Zr4Cu6AlGa (Fmm2, #42) by AM05 (remark: doubtful: it includes the strain energy of another functional's geometry) -> mixing enthalpy with respect to Fmmm Zr2Cu3Ga and Fmmm Zr2Cu3Al -0.357 meV per atom